Task: estimate the DFT (r2SCAN) result for Mo₄MgAl₁₉ (space group P1, No. 1) (close pair).
Answer: d_min(Mg–Mg) 2.771 Å